Computed values

When cubic LuYAu$_{2}$ (space group #225) is calculated with r²SCAN, the α²F-weighted log-average phonon energy from r2SCAN is 6.0 meV, the defect-free London length λ$_{L}$ with the r2SCAN functional is 44 nm, the r2SCAN superconducting coherence length in the clean limit is 915 nm and the λ⟨ω²⟩ is 38 meV².
We ran r²SCAN on cubic YPd$_{2}$In (space group #225) and found that its α²F-weighted log-average phonon energy from r2SCAN is 7.2 meV, its defect-free London length λ$_{L}$ with the r2SCAN functional is 42 nm, its r2SCAN superconducting coherence length in the clean limit is 480 nm, its superconducting gap variation over the Fermi surface (r2SCAN) is 50 % and its λ⟨ω²⟩ is 55 meV².